First-principles data

1. unsupported 8-cation-layer (101) slab cleaved from ferroelectric o-Hf₀.₅Zr₀.₅O₂ (Pca21), polar c axis, alternating Hf and Zr planes, under +1.5% biaxial strain, clean surfaces: r2SCAN+rVV10 (remark: not checked against measurements; it may have no barrier to the lower form; only metastable; the k-mesh can miss a band edge) ionisation energy (polarization's positive face) 5.04 eV, ionisation energy (polarization's negative face) 6.68 eV, electron affinity (polarization's positive face) 1.85 eV, electron affinity (polarization's negative face) 3.49 eV, calculated band gap (counting any surface states) 3.19 eV
2. a free-standing (001) film of 2 cation layers cut from monoclinic (P21/c) HfO2, with 2 H2O taken up on each face per 26 Å² cell: one-shot HSE06 on r2SCAN+rVV10 orbitals and geometries (remark: not checked against measurements; sensitive to the arrangement of H; the k-mesh can miss a band edge) ionisation energy (mean of both faces) 7.23 eV, electron affinity (mean of both faces) 1.06 eV, calculated band gap (counting any surface states) 6.17 eV